Calculated properties

Crystal; Symmetry; Method; Remark; Highest zone-center phonon [cm-1]
nickel monogermanide; Pm-3m; WC; without LO-TO splitting; 145
AlMnGd2O6; R-3; PET-OMat-S (machine-learned potential); without LO-TO splitting; 698
GaAu3In3Sb; R3m; MACE-MPA-0 (machine-learned potential); without LO-TO splitting; 132
gadolinium oxytelluride; I4/mmm; MACE-MPA-0+D3(BJ) (machine-learned potential); without LO-TO splitting; 489
Pd5PbSi; R3m; SevenNet-l3i5 (machine-learned potential); without LO-TO splitting; 317
ZrSnSi2O8; I-4m2; SevenNet-l3i5 (machine-learned potential); without LO-TO splitting; 969
ordered Ga0.75Al0.25P; P3m1; r2SCAN; without LO-TO splitting; 451
La2RuAlO6; Fm-3m; LDA; without LO-TO splitting; 842